Simulation summary

Crystal & Symmetry & Method & Result & experiment \\
\hline
Ca$_2$I$_6$Mg & #162 & HSE06 & calculated bandgap energy 4.35 eV & - \\
GaO$_3$Sc & #148 & r²SCAN & first-order pressure coefficient of the electronic gap 20.4 meV/GPa; calculated bandgap volume deformation potential α$_V$ -4.23 eV; calculated logarithmic volume derivative of the minimum direct bandgap -4.11 eV; modulus of hydrostatic compression 208 GPa & - \\
AtK$_3$O$_6$Rb$_2$ & #12 & r²SCAN & nearest-neighbour bond length d(At–O) 2.01 Å; nearest-neighbour bond length d(K–O) 2.64 Å; nearest-neighbour bond length d(Rb–O) 2.80 Å & - \\
InS$_5$Sr$_2$Zr & #36 & r²SCAN & calculated bandgap energy 0.10 eV & - \\
SrCrNpO6 & P-31c & r²SCAN & nearest-neighbour bond length d(Cr–O) 1.92 Å; nearest-neighbour bond length d(Np–O) 2.07 Å; nearest-neighbour bond length d(Sr–O) 2.54 Å & - \\
Au$_2$In$_6$Pd & #71 & r²SCAN & compression modulus 78 GPa & - \\
LaNaNiO$_6$W & #11 & r2SCAN+U & principal component of the electric field gradient at the tungsten site 9.09 ×10²¹ V/m²; EFG asymmetry parameter η at the W site 0.21 & - \\
P (phosphorus) & #12 & r2SCAN+rVV10 shifted to the HSE06 gap & 589 nm refractive index for polarization 32° off the c-axis 2.60; 589 nm refractive index along an indicatrix axis inclined at 32° to a 2.62; index of refraction along b at a wavelength of 589 nm 2.67 & P (tetragonal red (red P-IV)): refractive index 2.72 (single crystal, in the basal plane) \\
FS$_2$SbSr & #2 & r2SCAN+rVV10 & V/N 22.5 Å3/atom & - \\
CrO$_6$TaZr & #102 & r2SCAN+U & n(Cr 3d) per atom summed over filled states 4.0; occupied Cr 3d band centre relative to the VBM -2.05 eV; n(Zr 4d) per atom summed over filled states 1.7; occupied Zr 4d band centre relative to the VBM -3.99 eV; n(Ta 5d) per atom summed over filled states 2.3; occupied Ta 5d band centre relative to the VBM -4.46 eV & - \\
Ca$_2$InLaO & #123 & r²SCAN & n(In 5p) per atom summed over filled states 3.2; occupied In 5p band centre relative to E$_F$ -1.34 eV; n(O 2p) per atom summed over filled states 5.1; occupied O 2p band centre relative to E$_F$ -5.47 eV & - \\
F$_2$H$_2$K$_2$Mg & #139 & HSE06 & calculated minimum vertical gap between the valence and conduction bands 4.65 eV; calculated energy gap including spin-orbit interaction 4.64 eV & - \\